crystal & symmetry & case & functional & remark & mean P–Si distance (defect P to 2 Si neighbours) [Å] \\
\hline
alpha-quartz SiO$_{2}$ & P3$_{2}$21, trigonal & P-on-O substitution (P$_{\mathrm{O}}$), C1-symmetric defect with net charge +1 & HSE06 at r2SCAN's lattice & the ground state's spin is unsure & 2.217 \\